First-principles data

cubic diamond (carbon), Mg–As defect pair (Mg_C–As_C), charge 0, spin 1/2, about C3v symmetry, nucleus: C with 4 C at 1.54 to 1.57 Å, 3.4 Å from the atom with the most spin, mean of 3 alike | DD-PBE0 on HSE06 geometries | ¹³C isotropic hyperfine parameter a_iso: 10.3 MHz | dipolar part of the ¹³C hyperfine interaction, (A∥ − A_iso)/2: 0.67 MHz | atomic spin population (Voronoi partitioning): 0.006 electrons